* amorphous SiO2 with a surface OH concentration of 4.1 × 10¹⁴ cm⁻², etch step (*O)2SiF2 + ClF3(g) → (*O)SiF3 + *OClF2 (ClF3 breaking the Si-O back bond; once the site has reacted with 1 HF), cleavage of the 1.61 Å bond of the Si initially coordinated by F at 1.57 and 1.58 Å and O at 1.60 and 1.61 Å, cell area 1.45 nm²: r2SCAN+rVV10 (remark: one patch of a glass that a learned potential made; one site of one small amorphous model; the surface is metastable, as it has a lower form) Si-F distance at the transition state (a bond that the reaction forms) 1.70 Å, O-Cl distance at the transition state (a bond that the reaction forms) 2.73 Å, scissile F–Cl bond length in the transition structure 2.51 Å, scissile Si–O bond length in the transition structure 1.69 Å